Calculated properties

Compound  Space group  System  Method  Mean distance from N to 3 Si neighbours (for the other of the defect's two N, 64-site cell, one k-point) [Å]  Mean distance from N to 3 Si neighbours (for one of the defect's two N, 64-site cell, one k-point) [Å]  Net spin moment [μB]
diamond cubic Si  Fd-3m  interstitial N next to interstitial N, charge 0, C2h symmetry  r²SCAN  1.739  1.739  0